{"compound": "L10 CoNi", "space_group": "P4/mmm", "system": "(110) surface, 5.1 Å film", "method": "GGA-PBEsol", "surface energy [J/m²]": 2.83}
{"compound": "InGaAsSb", "space_group": "P3m1, No. 156", "system": "Pb at the Ga position (Pb_Ga), 1 in 9", "method": "GGA-PBEsol", "ΔE_sub [eV]": 0.71}
{"compound": "GeBiSbS4", "space_group": "R3m, No. 160", "system": "neutral Sb on the Ge site (Sb_Ge), 28-atom cell, from the pure elements", "method": "r2SCAN+rVV10", "remark": "doubtful: it includes the strain energy of another functional's geometry", "formation energy [eV]": 0.18}
{"compound": "Ti2NbCN2", "space_group": "Amm2", "system": "neutral N-on-C antisite (next to 2 Nb and 4 Ti), 24-atom cell, from the pure elements", "method": "GGA-PBEsol", "remark": "doubtful: it relaxed to a cell whose proportions differ from the given one's by over 8%", "formation energy [eV]": -1.60}
{"compound": "Fe2PtPd", "space_group": "I4/mmm, No. 139", "system": "(100) surface, 7.6 Å film", "method": "r2SCAN+rVV10", "remark": "doubtful: it includes the strain energy of another functional's geometry", "surface energy [J/m²]": 2.42}
{"compound": "dhcp Al", "space_group": "P6_3/mmc, No. 194", "system": "(10-10) surface, 12.4 Å film", "observed": "Al (Fm-3m): work function 4.25 eV (clean surface in vacuum)", "method": "r²SCAN", "workfunction [eV]": 4.11}
{"compound": "TiNbRu2", "space_group": "Fm-3m, No. 225", "method": "optB88-vdW", "average band velocity magnitude at E_F [10⁵ m/s]": 3.367}
{"compound": "ordered Ta0.5Nb0.5C", "space_group": "P-6m2, No. 187", "system": "(11-20) surface, 9.0 Å film", "method": "LDA", "density of states within about 0.2 eV of the Fermi energy [states/eV per atom]": 0.567}
{"compound": "AgO", "space_group": "P4_2/mmc, No. 131", "system": "N at the O position (N_O), 6.25% N", "method": "r²SCAN", "a-axis lattice constant [angstrom]": 3.227, "lattice parameter c [angstrom]": 5.546, "average nearest-neighbor distance at the 4-coordinate dopant site [angstrom]": 2.082, "relative change in mean atomic volume [%]": -0.537}
{"compound": "PdZn", "space_group": "R-3m, No. 166", "system": "(11-20) surface, 4.2 Å film", "method": "GGA-PBEsol", "remark": "doubtful: it includes the strain energy of another functional's geometry", "surface energy [J/m²]": 1.55}
{"compound": "beta-MoB", "system": "(001) surface, 6.1 Å film", "method": "r²SCAN", "average nearest-neighbor distance [angstrom]": 2.031, "vertical distance between the film's topmost and bottommost nuclei [angstrom]": 4.554, "minimum interatomic distance [angstrom]": 1.804}
{"compound": "CdZnTe2", "space_group": "P3m1", "method": "HSE06@PBE", "calculated E_g [eV]": 1.58}
{"compound": "ordered NbAs0.5P0.5", "space_group": "Imm2, No. 44", "system": "(010) surface, 6.9 Å film", "method": "PBE+rVV10L", "density of states within about 0.2 eV of the Fermi energy [states/eV per atom]": 0.663}
{"compound": "ordered W0.5Mo1.5N", "space_group": "Imm2, No. 44", "system": "(100) surface, 8.4 Å film", "method": "r2SCAN+rVV10", "workfunction [eV]": 4.08}
{"compound": "PdNiSi2", "space_group": "Pmm2, No. 25", "system": "(110) surface, 9.1 Å film", "method": "GGA-PBEsol", "workfunction [eV]": 4.81}
{"compound": "Sn2Ge2S4TeSe3", "system": "two-dimensional (2D) nanosheet", "method": "HSE", "remark": "doubtful", "electron affinity (EA) [eV]": 5.67}
{"compound": "K2NiF4-type Ba2PbO4", "system": "(001) surface, 6.7 Å film", "method": "SevenNet-l3i5+D3(BJ) (machine-learned potential)", "surface energy [J/m²]": 0.70}
{"compound": "Al5P3N2", "space_group": "R3m, No. 160", "system": "(11-20) surface, 3.6 Å film", "method": "GGA-PBE", "average nearest-neighbor distance [angstrom]": 2.068, "vertical distance between the film's topmost and bottommost nuclei [angstrom]": 2.777, "minimum interatomic distance [angstrom]": 1.804}
{"compound": "VNbO4", "space_group": "P-42_1m, No. 113", "method": "SevenNet-l3i5 (machine-learned potential)", "remark": "without LO-TO splitting", "highest optical phonon frequency at Γ [cm-1]": 778}
{"compound": "YScInN3", "space_group": "Cm, No. 8", "system": "C at the N position (C_N) (site 2 of 6), 1 in 12", "method": "GGA-PBEsol", "ΔE_sub [eV]": 3.79}
{"compound": "Fe2Co2PdPtMnNi", "space_group": "R3m, No. 160", "method": "MACE-MPA-0 (machine-learned potential)", "stiffness matrix element C44 [GPa]": 53.91, "ω_max(Γ) of the simulation cell [cm-1]": 246.8, "energy of mixing ΔE_mix (reference states: Fe2Co2PdPtNi2 and Fe2Co2PdPtMn2, both in space group R3m) [meV atom⁻¹]": 3.179}
{"compound": "Ti4Pt4Sn3Pb", "space_group": "P-43m, No. 215", "method": "MACE-MPA-0 (machine-learned potential)", "V/N [A^3/atom]": 20.4}
{"compound": "PtNiGeSi", "space_group": "Pmc2_1, No. 26", "method": "LDA", "V/N [A^3/atom]": 13.8}
{"compound": "Ta2VC3", "space_group": "Immm", "system": "(001) surface, 9.2 Å film", "method": "GGA-PBEsol", "average nearest-neighbor distance [angstrom]": 2.108, "vertical distance between the film's topmost and bottommost nuclei [angstrom]": 7.630, "minimum interatomic distance [angstrom]": 2.060}